First-principles data

KFe2OF5 in P4/mmm
functional: r²SCAN+U
energy above competing phases: 47 meV/atom

LuYTaVO8 in I-4
functional: DFT-r2SCAN
energy above competing phases: 29 meV/atom

Sc2Hf5O13 in P1
functional: DFT-r2SCAN
energy above competing phases: 30 meV/atom

CsCdSb in P63/mmc
functional: r²SCAN+rVV10
energy above competing phases: 18 meV/atom